[DFT-r2SCAN] Ga2 O14 P4 Sr1 (space group P-1): Δa/a_0 in percent at a ΔV/V_0 of 1% = 0.32, percent change in lattice parameter b per 1% change in volume = 0.10, percent change in lattice parameter c per 1% change in volume = 0.47